Computed values

Calculations on tetragonal Al$_4$CoIr$_5$ (P4/mmm) (ε$_{biax}$ = -1% in the (001) plane) with MACE-MPA-0 (machine-learned potential) yield a strain energy of 2.101 meV per atom and an average in-plane stress (tensile positive) of -2.490 GPa.